Simulation summary

[PBE0+D3(BJ)-ATM] CdZnSeTe (space group R3m), (11-20) surface, 12.7 Å film: theoretical band-gap energy = 2.7 eV